First-principles data

| Crystal | System | Theory | Remark | A_iso(¹¹⁵In) [MHz] | b(¹¹⁵In) (A∥ = a + 2b) [MHz] |
|---|---|---|---|---|---|
| c-In₂O₃ | interstitial oxygen neighboring a titanium dopant on an indium site, charge +2, spin 1/2, on the In site with 6 O at a mean 2.19 Å, about C1 symmetry, nucleus: In with 6 O at 2.13 to 2.24 Å, 4.94 Å from the atom with the most spin | DFT-HSE06 | the isotropic part lacks core polarization | -5.38 | 0.46 |